Simulation summary

r2SCAN+rVV10 on r2SCAN geometries gives cleavage along the (111) plane of Ga2O3 (space group C2/m) (isostructural with β-Ga2O3, a > c > b, 104° between a and c, split at a 1.16 Å gap between atomic planes, exposing oxygen on each side) (remark: not checked against measurements) a rigid decohesion energy (sum over both surfaces, no relaxation) of 4.51 J m-2 and a σ_max of the rigid traction–separation curve (estimated at the r²SCAN peak position) of 35.0 GPa. DFT (r2SCAN) gives cleavage on the (111) plane of BN (space group F-43m) (cut between atomic planes 1.56 Å apart, with B outermost on one side and N on the other) (remark: not checked against measurements; the slab has begun to turn into another phase; may depend on the slab's thickness) a rigid decohesion energy (sum over both surfaces, no relaxation) of 13.17 J m-2 and a rigid decohesion energy per bond crossing the cleavage plane of 4.64 eV. r2SCAN+rVV10 on r2SCAN geometries predicts that cleavage along the (110) plane of SnBaO3 (space group Pm-3m) (cubic perovskite, a cut that splits one atomic plane's atoms between the two sides, O outermost on both sides) (remark: not checked against measurements; this cut was chosen for its relaxed work, and a flat one may break fewer bonds) has a rigid decohesion energy (sum over both surfaces, no relaxation) of 4.45 J m-2 and a σ_max of the rigid traction–separation curve (estimated at the r²SCAN peak position) of 27.4 GPa. r2SCAN+rVV10 on r2SCAN geometries gives cleavage on the (100) plane of ZnTe (space group F-43m) (cut between atomic planes 1.53 Å apart, with Zn outermost on one side and Te on the other) (remark: not checked against measurements; may depend on the slab's thickness) a rigid decohesion energy (sum over both surfaces, no relaxation) of 2.98 J m-2. DFT (r2SCAN) predicts that cleavage along the (001) plane of SiO2 (space group P4_2/mnm) (rutile structure, cleaved between atomic layers 1.33 Å apart, both surfaces terminated by Si and O) (remark: not checked against measurements) has a rigid decohesion energy (sum over both surfaces, no relaxation) of 9.62 J m-2, a theoretical cohesive strength for rigid-block separation of 78.4 GPa, an opening displacement at peak traction of 0.45 Å and a rigid decohesion energy per bond crossing the cleavage plane of 2.63 eV.